DFT results

r2SCAN with HSE06 band edges predicts that ruthenium at an interstitial site in ordered Sc₀.₁₂₅Al₀.₈₇₅N (space group Cm) (alloy with ordered site occupancies) (remark: a lower state may be missing; less sure for a partly filled d or f shell; an unsure finite-size correction; the host's gap may be too narrow) has a trap level E_t − E_v (3+/2+) of 1.21 eV, a trap depth E_c − E_t (3+/2+) of 4.14 eV, a trap level E_t − E_v (2+/+) of 3.14 eV and a trap depth E_c − E_t (2+/+) of 2.20 eV. r2SCAN+rVV10 gives OH on pristine rutile-type SnO₂(110) (non-dissociative adsorption, θ = 0.78 nm⁻²) an adsorbate charge state from Bader charge analysis (net charge, electron gain negative) of -0.38 e, a vacuum level shift ΔE_vac due to adsorption of -0.18 eV and an adsorbate magnetic moment, Hirshfeld spin analysis, magnitude of 0.38 μ_B.